Calculated properties

HSE06 run on Ba/Nb co-substituted Hf0.5Zr0.5O2 (monoclinic, P21/c) with cation fractions of 6.25% and 12.5%, respectively, σ = 0, single SQS configuration, Hf13Zr13Nb4Ba2O64 (remark: not checked against measurements; the monoclinic phase is strongly distorted) finished: ⟨ε∞⟩ = 4.47
r²SCAN run on Ta2N (P-31m), interstitial He, most stable site, He next to 3 Ta and 3 N finished: smallest ħω of the three localized He modes in a rigid host lattice = 57 meV, intermediate ħω of the three localized He modes in a rigid host lattice = 71 meV, highest He vibrational frequency ħω in the rigid-lattice approximation = 76 meV
PBEsol on HSE06 geometries run on wurtzite AlN, vanadium at the aluminum position, charge -1, spin 3/2, about C1 symmetry, nucleus: Al with 4 N at 1.86 to 1.91 Å, 3.03 Å from the atom with the most spin (remark: the sign means little, as η is near 1) finished: quadrupole coupling constant CQ(²⁷Al) = -1.27 MHz
G0W0@ωB97X-D3(BJ)//ωB97X-D3(BJ) run on gaseous SnF(NH2)2, name: diamidofluorotin (remark: not checked against measurements) finished: electron binding energy of occupied level 7, numbered downward from the highest with degenerate levels taken together = 13.0 eV, electron binding energy of occupied level 8, numbered downward from the highest with degenerate levels taken together = 13.5 eV, electron binding energy of occupied level 9, numbered downward from the highest with degenerate levels taken together = 13.8 eV, electron binding energy of occupied level 10, numbered downward from the highest with degenerate levels taken together = 13.9 eV, electron binding energy of occupied level 11, numbered downward from the highest with degenerate levels taken together = 14.2 eV, electron binding energy of occupied level 12, numbered downward from the highest with degenerate levels taken together = 16.5 eV
B2GP-PLYP-D3(BJ)//ωB97X-D3(BJ) run on gas-phase ion-pair formation e⁻ + ScCl3(PMe3) → ScCl3⁻ + PMe3⁺ + e⁻ (remark: not checked against measurements) finished: thermochemical reaction threshold ΔE(0 K) = 7.62 eV
r²SCAN run on amorphous oxide of In and Zn in the atomic ratio 5:1, O atom (bonded to 1 In and 3 Zn; 3.31 Å from the defect) at an O vacancy with one H 3.4 Å away (charge -1; as H on metal; the missing O was bonded to 3 In and 1 Zn; the metals nearest to the vacant site are In at 1.7 Å, In at 2.0 Å, In at 2.4 Å, In at 2.5 Å and Zn at 3.7 Å) (remark: not checked against measurements; a learned potential made the glass; the structure isn't a minimum in HSE06; it may ionize in a larger cell; metals trap two of the electrons, and in HSE06 such forms are almost never as stable as charge +1; without the cell's charged background, about 0.2 eV higher per unit of positive charge; with the core hole its sign may differ) finished: O 1s BE shift (initial state only) vs. mean O BE of the defect-free film = 0.17 eV, initial-state contribution to the O 1s binding energy shift, referenced to the same atom with no defect present = 0.15 eV
r²SCAN run on amorphous InGaZnO4 of low density (4.75 g/cm³), In atom (bonded to 6 O; 3.69 Å from the defect) at an O vacancy (charge +2; the missing O was bonded to 3 In and 1 Ga; nearest metals In at 2.0 Å, In at 2.2 Å, Ga at 2.4 Å, In at 2.8 Å and Zn at 3.6 Å) (remark: such values missed their lab check, which had only other elements; a learned potential made the glass; includes a lasting rearrangement of the glass) finished: ¹¹⁵In nuclear quadrupole coupling constant (C_Q) = -244 MHz, asymmetry parameter η of the electric field gradient tensor = 0.62
r²SCAN run on TiSi2 (Cmcm), C49 structure, axes a < c < b, in shear on (001) along [100], other stresses relaxed finished: true shear stress at a shear strain of 1.4% = 1.98 GPa, true shear stress at a shear strain of 3.5% = 4.89 GPa, true shear stress at a shear strain of 7% = 9.43 GPa, true shear stress at a shear strain of 10.5% = 13.4 GPa, true shear stress at a shear strain of 14% = 16.5 GPa